Calculated properties

| Formula | Space group | Case | Method | Remark | Total magnetic moment per atom [μB/atom] |
|---|---|---|---|---|---|
| Cs₂PuBr₃Cl₃ | P1 | - | GGA-PBEsol | - | 0.44 |
| Ba2IrZnO6 | Fm-3m | at 3 GPa | HSE | not the ground state; doubtful: two programs disagree under PBEsol | 0.30 |
| MnCo | P4/mmm | - | GGA-PBEsol | - | 0.38 |
| HfTiV₄Mn₆ | I4/mmm | - | r²SCAN | doubtful | 0.47 |
| Ba2LaRuO6 | R-3 | -1% uniaxial strain along [0001] | B1WC | not the ground state | 0.30 |
| ordered Co₂Si₀.₅Ge₀.₅ | Imma | fixed Pd₄SiGe cell | HSE | - | 1.27 |
| MnGa | P2₁3 | at 5 GPa | SCAN | - | 1.57 |
| AuCrO₂ | R3̄m | - | PBEsol+SOC | not the ground state | 0.75 |